First-principles data

beta-Al2TiO5 (Cmcm, No. 63), Ru(Ti) defect, doped with 25% ruthenium; HSE06 (remark: doubtful: two programs disagree under PBEsol); largest spin moment on one atom: 1.285 μB
CrTiSiN (R3m, No. 160), (11-20) facet, 8.7-Å-thick slab; HSE06; calculated band gap: 0.00 eV